Computed values

formula & system & functional & remark & segregation energy E$_{seg}$, referenced to the lowest-energy site in bulk Cu (negative means segregation is favorable) [eV] \\
\hline
asymmetric CSL boundary of fcc Cu with an S interstitial, Σ75, 52.2°, (3 $\bar{4}$ 0)/(2 $\bar{1}$1 10) & number 33 of 62 candidate sites, most stable first, ranked by a machine-learned force field, solute areal density 1.04 nm⁻² & GGA-PBEsol & not checked against measurements; the solute changed the boundary's structure & -0.42 \\